Q: What does PBEsol give for TiN: the TiN(001) surface with 2 Al added and 1 N removed, structure 2fc3dc?
A: The E − E_start is -0.56 eV.

Task: estimate the PBEsol result for HfO2: monoclinic HfO2 with 1 F, 1 La and 1 O added, and 1 Hf removed, in charge state −2, structure dff08c.
Answer: E − E_start -0.32 eV

Task: estimate the PBEsol result for Si: silicon with 3 Si added, in charge state +2, structure ef86e3.
Answer: E − E_start 1.28 eV

Task: estimate the r2SCAN result for GaN: GaN with 1 C and 1 Mg added, and 2 Ga and 1 N removed, in charge state −2, structure fcbf76.
Answer: E − E_start -0.96 eV

Task: estimate the PBEsol result for Al2O3: the α-Al2O3(0001) surface with 2 Cl and 2 H added, and 1 O removed, structure 95b437.
Answer: E − E_start -0.83 eV

Q: What does PBEsol give for SiO2: α-quartz with 1 N and 2 H added, and 1 O removed, structure 5e69fa?
A: The E − E_start is -0.45 eV.

Task: estimate the PBEsol result for AlN: AlN with 2 O added and 3 N removed, in charge state +2, structure 94076e.
Answer: E − E_start -1.08 eV

Task: estimate the PBEsol result for SiC: 4H-SiC with 2 O and 1 H added, structure 670b30.
Answer: E − E_start -3.04 eV

Task: estimate the PBEsol result for Ru: the Ru(0001) surface with 1 O, 2 Ru and 1 H added, structure de1c70.
Answer: E − E_start 0.56 eV

Q: What does PBEsol give for C: diamond with 1 Si added and 2 C removed, structure d29ce4?
A: The E − E_start is -4.39 eV.

Q: What does PBEsol give for the Cu(111) slab with an additional 3 O and 3 H (model 380997)?
A: The E − E_start is -0.03 eV.

Q: What does PBEsol give for In2O3: In2O3 with 1 N and 2 Sn added, and 2 In removed, in charge state +1, structure 8936e6?
A: The E − E_start is -0.14 eV.

Q: What does PBEsol give for Ge: germanium with 1 F and 1 Ge added, in charge state +1, structure fe024a?
A: The E − E_start is -0.16 eV.

Q: What does PBEsol give for MoS2: monolayer MoS2 with 3 H added and 1 S removed, structure 1688d9?
A: The E − E_start is 0.00 eV.